- rhombohedral CInOY (R-3m): SCAN+rVV10 formation energy -1.38 eV/atom
- monoclinic Mg3N4SnSr (Cm): PET-OMat-S (machine-learned potential) bulk modulus 94 GPa
- rhombohedral Mg2Se3Te2Zn3 (R3m), pressurized to 1 GPa: evGW0@PBEsol calculated band gap 1.69 eV
- cubic Au7Co (Fm-3m), constrained to the Ir7Co lattice: r²SCAN (remark: doubtful) shear modulus (Hill average) 61.75 GPa, Young's modulus (Hill average) 176.5 GPa, Poisson's ratio (Hill average) 0.429, longitudinal speed of sound in a polycrystal 4.824 km/s, transverse speed of sound in a polycrystal 1.698 km/s, elastic Debye temperature 238.8 K
- rhombohedral Al2In3P4Sb (R3m): SevenNet-l3i5 (machine-learned potential) shear modulus (Hill average) 34.16 GPa, Young's modulus (Hill average) 86.69 GPa, elastic constant C11 111.3 GPa, elastic constant C12 39.72 GPa, elastic constant C13 36.13 GPa, elastic constant C33 116.0 GPa
- tetragonal Cd4SSe2Te (P4/mmm), pressurized to 1.5 GPa: HSE06 calculated band gap 0.00 eV
- rhombohedral CoGaNi2O6 (R3), +2% equibiaxial strain in (0001): r²SCAN calculated band gap 0.47 eV
- ZrTaSTe3 (P3m1): rVV10 volume 27.4 Å³/atom
- Ni8AuCoSn2 (P3m1): r²SCAN (remark: doubtful: it includes the strain energy of another functional's geometry) formation energy 0.01 eV/atom
- chalcopyrite-type P2SiZn, +1.6% equibiaxial strain in (001): PBEsol hole mass (harmonic mean over directions) 0.260 m_e, energy relative to the unstrained cell 3.970 meV/atom, mean in-plane stress, positive in tension 2.141 GPa; vs experiment: unstrained P2SiZn (I-42d): hole mass 0.4 m_e (300 K, Hall effect)
- tetragonal S2Se2SnZr (P-4), pressurized to 3 GPa: HSE06@PBE calculated band gap 1.86 eV
- Pd6IrPt (P4/mmm): HSEsol calculated band gap 0.00 eV